## MgO (space group P4_2/mnm, no. 136)
GGA-PBE results
εs: 6
experiment: MgO (NaCl type, Fm-3m): static permittivity = 10 (at 1 MHz)

## SnSiGeN4 (space group Pm)
GGA-PBEsol results
εs: 11

## N2OTi2 (space group Cmc2_1, no. 36)
GGA-PBEsol results
εs: 12

## F2HK (space group I4/mcm, no. 140)
DFT-LDA results
εs: 5

## As4Ge3O2Ti (space group P1, no. 1)
GGA-PBE results
remark: doubtful
εs: 31

## Na3SSbSe3 (space group R3m, no. 160)
r²SCAN results
εs: 14

## ordered NaBr0.75Cl0.25 (space group Pm-3m, no. 221)
GGA-PBEsol results
εs: 7